PBE predicts that MnFeNi (space group Cm, No. 8) (+0.75% uniaxial strain along [010]) has a maximum distance from Fe to its first-shell neighbors of 2.535 Å and an average transverse strain of -0.137 %.

r²SCAN gives Bi$_2$RuFeO$_6$ (space group C2/m, No. 12) (at 4.5 GPa) a maximum distance from Fe to its first-shell neighbors of 1.984 Å and a volumetric change of -3.116 %.

PBEsol gives MoFeNi$_2$ (space group Pmmm, No. 47) a maximum distance from Fe to its first-shell neighbors of 2.543 Å.

PBE gives FeCo$_3$ (space group Pmm2, No. 25) (-1% biaxial strain in the (010) plane) a maximum distance from Fe to its first-shell neighbors of 2.527 Å and a strain perpendicular to the (010) plane of 0.656 %.

PBE gives Cs$_2$MnFeS$_4$ (space group Imm2, No. 44) (-1% biaxial strain in the (001) plane) (remark: not the ground state) a maximum distance from Fe to its first-shell neighbors of 2.216 Å and a strain perpendicular to the (001) plane of 0.231 %.

PBEsol gives Fe$_2$PtNi (space group Pmm2, No. 25) (-1.5% biaxial strain in the (010) plane) a maximum distance from Fe to its first-shell neighbors of 2.624 Å and a strain perpendicular to the (010) plane of 1.058 %.

PBE gives ferroselite (iron diselenide) (+3% uniaxial strain along [001]) (remark: doubtful) a maximum distance from Fe to its first-shell neighbors of 2.409 Å and an average transverse strain of -0.637 %.

PBEsol predicts that FePt$_2$Ni (space group Pmmm, No. 47) (-1.2% uniaxial strain along [001]) has a maximum distance from Fe to its first-shell neighbors of 2.677 Å and an average transverse strain of 0.366 %.

PBE gives Fe$_3$Co (space group Cmmm, No. 65) (-1.5% uniaxial strain along [010]) a maximum distance from Fe to its first-shell neighbors of 2.483 Å and an average transverse strain of 0.416 %.

PBE gives FeCoNi (space group P2/m, No. 10) (+0.8% uniaxial strain along [001]) a maximum distance from Fe to its first-shell neighbors of 2.589 Å and an average transverse strain of -0.181 %.

PBE predicts that FeNiB (space group Amm2, No. 38) (+1% uniaxial strain along [001]) has a maximum distance from Fe to its first-shell neighbors of 2.705 Å and an average transverse strain of -0.286 %.

PBE gives FeNiSi2 (space group P21) (-3% biaxial strain in the (001) plane) a maximum distance from Fe to its first-shell neighbors of 2.848 Å and a strain perpendicular to the (001) plane of 2.783 %.